Calculated properties

YSc₃Al₂N₆ [C2, No. 5] was studied in GGA-PBE, where its volume equals 11.2 Å³/atom.